Computed values

## La₄As₂TeS(110) surface in Imma, no. 74, 15.3 Å thick
HISS results
workfunction: 2.7 eV